Simulation summary

formula	theory	remark	n-type SBH [eV]	p-type SBH [eV]
AlInN$_2$ (010) (Pmc2$_1$) [wurtzite (10-10)] covered by Pt (111) (Fm$\bar{3}$m)	r²SCAN+rVV10 with HSE06 band edges	this method failed a lab check: a barrier's change between two metals on one substrate	1.08	1.43
Ba$_4$Sb$_2$O (001) (I4/mmm) covered by W (110) (Im$\bar{3}$m), lattice match 2	r²SCAN+rVV10 with HSE06 band edges	this method failed a lab check: a barrier's change between two metals on one substrate	-0.115	1.07
SrAgP (10$\bar{1}$0) (P6$_3$/mmc) covered by CuAl (001) (C2/m)	r²SCAN+rVV10 with HSE06 band edges	this method failed a lab check: a barrier's change between two metals on one substrate	1.03	-0.0870
SrBi$_2$Ta$_2$O$_9$ (110) (Cmc2$_1$) covered by Ta$_3$AlC$_2$ (0001) (P6$_3$/mmc)	r²SCAN+rVV10 with HSE06 band edges	this method failed a lab check: a barrier's change between two metals on one substrate	0.786	2.95
P63/mmc Mg(10-11) on P63/mmc SrAgP(10-10)	r²SCAN+rVV10 with HSE06 band edges	this method failed a lab check: a barrier's change between two metals on one substrate	0.860	0.0825
AlAsO$_4$ (0001) (P3$_1$21) covered by SrAg$_5$ (0001) (P6/mmm)	r²SCAN+rVV10 with HSE06 band edges	this method failed a lab check: a barrier's change between two metals on one substrate	0.645	5.59
Cu$_2$SiSe$_3$ (010) (Cc) covered by W (110) (Im$\bar{3}$m), lattice match 2	r²SCAN+rVV10 with HSE06 band edges	this method failed a lab check: a barrier's change between two metals on one substrate	0.450	0.963
single-layer SnSe$_2$ contacted by Cd (0001)	r²SCAN+rVV10 with HSE06 band edges	this method failed a lab check: a barrier's change between two contacts, against spectra	0.00529	1.43